First-principles data

formula; symmetry; case; theory; remark; result
Sr3Au4Al2; C2/m, #12; (010) slab, 9.1 Å film; hybrid DFT (HSE06); -; calculated Eg 0.00 eV
NaGeSb; P63mc, #186; silicon on the antimony site, 1 in 8; vdW-DF3-opt2; doubtful: it includes the strain energy of another functional's geometry; ΔE_sub 0.65 eV